Computed values

Crystal & Functional & Remark & Thermochemical threshold energy at 0 K [eV] \\
\hline
capture of a free electron by vapor-phase Mo(CO)5(OH2) with dissociation to Mo(CO)5⁻ + H2O & r²SCAN-D4//ωB97X-D3(BJ) & not checked against measurements & -1.32 \\